## Sr3CoIrO6 in #15
r2SCAN+U results
elastic stiffness C11: 186 GPa
elastic stiffness C12: 76.5 GPa
elastic stiffness C13: 84.6 GPa
elastic stiffness C22: 200 GPa
elastic stiffness C23: 70.6 GPa
elastic stiffness C33: 216 GPa

## Ba3Zn4Ge2 in C2/m
r²SCAN results
elastic stiffness C11: 68.3 GPa
elastic stiffness C12: 21.5 GPa
elastic stiffness C13: 26.2 GPa
elastic stiffness C22: 83.2 GPa
elastic stiffness C23: 23.1 GPa
elastic stiffness C33: 68.5 GPa

## La5GaTe8 in #82
r2SCAN+rVV10 results
elastic stiffness C11: 97.2 GPa
elastic stiffness C12: 24.1 GPa
elastic stiffness C13: 27.4 GPa
elastic stiffness C33: 101 GPa
elastic stiffness C44: 19.9 GPa
elastic stiffness C66: 20.5 GPa

## C20H10La2O18 in #2
r2SCAN+rVV10 results
elastic stiffness C44: 21.4 GPa
elastic stiffness C55: 21.3 GPa
elastic stiffness C66: 36.0 GPa
elastic stiffness C14: -5.1 GPa
elastic stiffness C15: 12.7 GPa
elastic stiffness C16: -1.7 GPa

## Sc4FeBi in #15
r²SCAN results
elastic stiffness C11: 117 GPa
elastic stiffness C12: 21.7 GPa
elastic stiffness C13: 35.2 GPa
elastic stiffness C22: 104 GPa
elastic stiffness C23: 44.5 GPa
elastic stiffness C33: 106 GPa

## CuPd3F9 in #9
r²SCAN results
elastic stiffness C11: 58.0 GPa
elastic stiffness C12: 14.7 GPa
elastic stiffness C13: 19.2 GPa
elastic stiffness C22: 48.3 GPa
elastic stiffness C23: 14.3 GPa
elastic stiffness C33: 65.7 GPa

## HfNi4Rh in F-43m
r²SCAN results
elastic stiffness C11: 357 GPa
elastic stiffness C12: 149 GPa
elastic stiffness C44: 112 GPa

## Ba4ZrN4 in P-1
r²SCAN results
elastic stiffness C24: 2.4 GPa
elastic stiffness C25: 14.3 GPa
elastic stiffness C26: 3.1 GPa
elastic stiffness C34: -9.0 GPa
elastic stiffness C35: 0.5 GPa
elastic stiffness C36: 10.3 GPa

## Sc6Te3Se2S in #12
r²SCAN results
elastic stiffness C11: 131 GPa
elastic stiffness C12: 40.1 GPa
elastic stiffness C13: 51.5 GPa
elastic stiffness C22: 129 GPa
elastic stiffness C23: 51.1 GPa
elastic stiffness C33: 130 GPa

## La2Pt5Ga4 in #69
r²SCAN results
elastic stiffness C11: 253 GPa
elastic stiffness C12: 80.5 GPa
elastic stiffness C13: 110 GPa
elastic stiffness C22: 174 GPa
elastic stiffness C23: 89.8 GPa
elastic stiffness C33: 219 GPa

## MgMnCu4 in #216
r²SCAN results
elastic stiffness C11: 163 GPa
elastic stiffness C12: 91.4 GPa
elastic stiffness C44: 61.9 GPa

## Mg2PtAg in #225
r²SCAN results
elastic stiffness C11: 121 GPa
elastic stiffness C12: 90.4 GPa
elastic stiffness C44: 64.7 GPa

## ScHfZr6 in #38
r²SCAN results
elastic stiffness C11: 162 GPa
elastic stiffness C12: 58.5 GPa
elastic stiffness C13: 58.6 GPa
elastic stiffness C22: 160 GPa
elastic stiffness C23: 54.2 GPa
elastic stiffness C33: 160 GPa

## NaNdFeWO6 in P21
r2SCAN+U results
elastic stiffness C44: 48.8 GPa
elastic stiffness C55: 54.0 GPa
elastic stiffness C66: 62.3 GPa
elastic stiffness C15: 15.7 GPa
elastic stiffness C25: -0.8 GPa
elastic stiffness C35: 8.5 GPa

## Fe2Ni6Rh in #12
r²SCAN results
elastic stiffness C46: 7.1 GPa

## Mg4PdAg2 in #166
r²SCAN results
elastic stiffness C11: 104 GPa
elastic stiffness C12: 50.6 GPa
elastic stiffness C13: 42.0 GPa
elastic stiffness C33: 97.2 GPa
elastic stiffness C44: 29.0 GPa
elastic stiffness C14: -1.3 GPa